First-principles data

YInRu<sub>2</sub>O<sub>7</sub> in No. 74 | BLYP (remark: not the ground state; doubtful: it includes the strain energy of another functional's geometry) | formation energy -1.9 eV per atom
Na<sub>3</sub>BrI<sub>2</sub> in No. 44 | DFT (PBEsol) | shear modulus (Hill average) 1.39 GPa | Young's modulus (Hill average) 4.00 GPa | Poisson's ratio (Hill average) 0.445 | longitudinal speed of sound in a polycrystal 2.266 km/s | transverse speed of sound in a polycrystal 0.712 km/s
FeGeOS in No. 129 | r2SCAN+rVV10 | volume 19 Å³ per atom
C8H12N4 in P-1 | HSE06+D3 (remark: doubtful) | hole mass (harmonic mean over directions) 8.273 m_e